Simulation summary

DFT-PBE predicts that a neutral S vacancy defect (VS) (site 3 of 4) in NbMo3S8 (space group Pmm2) (24-atom cell, from the pure elements) (remark: doubtful: it includes the strain energy of another functional's geometry) has a defect formation energy of 2.28 eV. DFT-PBE predicts that Pb on the Mn site (PbMn) in manganese dioxide (space group P4_2nm) (1 in 12) has a net spin moment of the cell of 2.998 μB and a largest spin moment on one atom of 2.618 μB. SevenNet-l3i5 (machine-learned potential) gives yttrium niobate (space group P2/c) a bulk modulus of 140 GPa. DFT-r2SCAN gives PaSO (space group F-43m) (remark: doubtful: the cell and its end members may not have kept one structure) an energy of mixing from PaO2 and PaS2 in the Fm-3m structure of 522.2 meV/atom. DFT-PBE predicts that HfZr2CN2 (001) (space group Immm) (14.7 Å film) has a work function of 2.43 eV. DFT-r2SCAN gives a neutral Pb vacancy defect (VPb) in a sheet of lead(II) oxide (36-atom cell) (remark: doubtful) a work function of 4.58 eV. DFT-HSE06 predicts that an isolated sheet of boron phosphide (space group P6_3/mmc) (3 layers) has a calculated band gap of 0.53 eV. In the lab, bulk BP (adamantine, F-43m) shows a band gap of 2.0 eV (300 K). DFT-PBE gives fct PtFe (110) (9.5 Å film) (remark: doubtful: it includes the strain energy of another functional's geometry) a surface energy of 2.14 J/m2.